- InMg₂Sc₃ [#164]: r2SCAN meta-GGA closest Sc–Mg contact distance 3.03 angstrom, closest Sc–In contact distance 3.09 angstrom
- RbTcI6 [C2/m]: r²SCAN+rVV10 closest Tc–I contact distance 2.71 angstrom, closest Rb–I contact distance 3.83 angstrom
- P₂SSc₆ [#14]: r2SCAN meta-GGA closest Sc–S contact distance 2.48 angstrom, closest Sc–P contact distance 2.63 angstrom
- RbNaPoCl6 [P312]: r²SCAN+rVV10 closest Po–Cl contact distance 2.61 angstrom, closest Na–Cl contact distance 2.77 angstrom, closest Rb–Cl contact distance 3.24 angstrom